DFT results

r2SCAN meta-GGA predicts that nickel monosilicide (NiSi) (Pnma) (MnP-type, b < a < c, uniaxial tension along [010], all other stress components relaxed) (remark: not well converged with the k-mesh, so an early peak may not be real) has a σ_true (tension, ε = 18.8%) of 14.2 GPa and a σ_true (tension, ε = 20%) of 14.0 GPa.
RPBE gives zinc oxide (ZnO) (P6₃mc) (wurtzite, uniaxial tension along [0001], all other stress components relaxed) a σ_true (tension, ε = 1%) of 1.41 GPa, a σ_true (tension, ε = 2.5%) of 3.66 GPa, a σ_true (tension, ε = 5%) of 7.55 GPa, a σ_true (tension, ε = 7.5%) of 11.5 GPa, a σ_true (tension, ε = 10%) of 15.1 GPa and a σ_true (tension, ε = 12.5%) of 17.3 GPa.
r2SCAN meta-GGA gives tungsten (W) (Im3̄m) (tensile axis ∥ [110], all other σij = 0) (remark: past the first instability in r2SCAN) a σ_true (tension, ε = 22.5%) of 52.7 GPa, a σ_true (tension, ε = 25%) of 53.8 GPa, a σ_true (tension, ε = 27.5%) of 54.3 GPa, a σ_true (tension, ε = 30%) of 54.1 GPa, a σ_true (tension, ε = 32.5%) of 53.5 GPa and a σ_true (tension, ε = 35%) of 52.3 GPa.
DFT (PBEsol) gives carbon (C) (Fd3̄m) (tensile axis ∥ [210], all other σij = 0) a σ_true (tension, ε = 1%) of 10.9 GPa, a σ_true (tension, ε = 2.5%) of 26.4 GPa, a σ_true (tension, ε = 5%) of 49.8 GPa, a σ_true (tension, ε = 7.5%) of 70.1 GPa, a σ_true (tension, ε = 10%) of 87.4 GPa and a σ_true (tension, ε = 12.5%) of 101.5 GPa.
DFT (PBEsol) predicts that tantalum nitride (TaN) (Fm3̄m) (tensile axis ∥ [100], all other σij = 0) (remark: in r2SCAN the structure is unstable, or nearly so, even before it's strained) has a σ_true (tension, ε = 15%) of 28.0 GPa.
r2SCAN meta-GGA gives LiNbO3 (R3c) (LiNbO3-type structure, in tension along [0001], other stresses relaxed) a σ_true (tension, ε = 1%) of 1.99 GPa, a σ_true (tension, ε = 2.5%) of 5.01 GPa, a σ_true (tension, ε = 5%) of 9.84 GPa, a σ_true (tension, ε = 7.5%) of 14.3 GPa and a σ_true (tension, ε = 10%) of 18.2 GPa.
RPBE predicts that GaAs (F-43m) (under a constant hydrostatic pressure of 4 GPa, in tension along [100], other stresses relaxed, stress and strain counted from the hydrostatic state) has a σ_true (tension, ε = 1%) of 0.76 GPa, a σ_true (tension, ε = 2.5%) of 1.99 GPa, a σ_true (tension, ε = 5%) of 4.11 GPa, a σ_true (tension, ε = 7.5%) of 6.26 GPa, a σ_true (tension, ε = 10%) of 8.47 GPa and a σ_true (tension, ε = 12.5%) of 10.6 GPa.
r2SCAN meta-GGA gives InP (F-43m) (under a constant hydrostatic pressure of 8 GPa, in tension along [100], other stresses relaxed, stress and strain counted from the hydrostatic state) a σ_true (tension, ε = 1%) of 0.58 GPa, a σ_true (tension, ε = 2.5%) of 1.53 GPa, a σ_true (tension, ε = 5%) of 3.28 GPa, a σ_true (tension, ε = 7.5%) of 5.27 GPa, a σ_true (tension, ε = 10%) of 7.45 GPa and a σ_true (tension, ε = 12.5%) of 9.78 GPa.